| Formula | Space group | Case | Method | Remark | Result |
|---|---|---|---|---|---|
| (110)-oriented Zn$_{5}$NbZr$_{4}$ surface | P4/mmm | 9.5 Å thin film | PBEsol | - | density of states within about 0.2 eV of the Fermi level 0.866 states/eV per atom |
| Be$_{2}$Ge$_{2}$PSbAs$_{2}$ | C2 | - | HSE06 | - | volume 20 Å³/atom |
| (11$\bar{2}$0)-oriented K$_{2}$RbI$_{3}$ surface | P$\bar{3}$m1 | 12.6 Å thin film | HSE06 | - | surface energy 0.2 J/m2 |
| Y3Pt2Ni | P21/m | (010) surface, 8.7 Å film | HSE06 | - | theoretical band gap 0.0 eV |
| CoTe2 | C2/m | (110) surface, 10.0 Å film | LDA | - | density of states within about 0.2 eV of the Fermi level 0.685 states/eV per atom |
| AlFe$_{2}$Cr | P4/mmm | Cr-site W, 1 out of 8 | PBEsol | - | lattice constant a 2.771 Å; lattice constant c 5.774 Å; mean distance from the doped site to its 8 nearest neighbours 2.430 Å; change in volume per atom 1.559 % |
| Cu$_{4}$Ag$_{3}$ | I4/mmm | - | r2SCAN | - | density of states within about 0.4 eV of the Fermi level 0.276 states/eV per atom |
| (10$\bar{1}$0)-oriented Al$_{3}$RhCa$_{2}$ surface | P6$_{3}$/mmc | 4.8 Å thin film | r2SCAN | doubtful | density of states within about 0.2 eV of the Fermi level 0.845 states/eV per atom |